DFT results

| Compound | Symmetry | Theory | Remark | E_mix (ref. KNa₂YCl₆ and KNa₂YBr₆, both R3) [meV atom⁻¹] |
|---|---|---|---|---|
| KNa₂YBrCl₅ | P1 | vdW-DF-C09 | doubtful: it includes the strain energy of another functional's geometry | -1.331 |
| KNa₂YBr₃Cl₃ | P1 | DFT (LDA) | doubtful: it includes the strain energy of another functional's geometry | 2.378 |